Calculated properties

With r²SCAN, we obtain for AlBP2 in R3m (at 1.5 GPa) a volume per atom of 15.8 Å^3/atom.
Calculations on LaIn2BiTe4 in P2/m, No. 10 with BEEF-vdW yield a volume per atom of 37.9 Å^3/atom.